Task: estimate the AK13 result for AuAlS2 [R-3m].
Answer: mean electron mass 0.32 m_e